Simulation summary

r²SCAN on r²SCAN+rVV10 geometries predicts that WSe2 (2H polytype, P63/mmc) containing 6.7×10²⁰ V atoms per cm³ on 4.17% of its W lattice sites (layered bulk, periodic dopants (q = 0), undoped r2SCAN+rVV10 cell, w/o SOC) (remark: not checked against measurements; the sampled k-points may miss some valleys) has an ε_v − ε_F of 0.254 eV and an ε_c − ε_F of 1.341 eV.

DFT (r2SCAN) predicts that GaAlAs2 (P-4m2) with Be on 12.5% of the Ga sites (1.4×10²¹ cm⁻³) (ordered alloy, periodic array of neutral dopants, at the undoped r2SCAN lattice, no spin-orbit coupling) (remark: not checked against measurements) has an ε_v − ε_F for the undoped host with a jellium background at matched hole concentration of 0.285 eV.